Compound & Symmetry & Theory & Reflectance (450 nm) [%] & Reflectance (550 nm) [%] & Reflectance (633 nm) [%] & Reflectance (650 nm) [%] \\
\hline
tetragonal AlCu2Hf2 & P4/mbm & r²SCAN & 54 & 57 & 58 & 58 \\